DFT results

| Crystal | Space group | Case | Theory | Magnetic moment per atom [μB/atom] |
|---|---|---|---|---|
| Mg2EuAs2 | P-3m1 | -1.5% biaxial strain in the (0001) plane, other dimensions held | r2SCAN | 1.40 |
| gadolinium scandium oxide (GdScO$_{2}$) | R$\bar{3}$m | at the lattice parameters of LuScO$_{2}$ | PBEsol+SOC | 1.72 |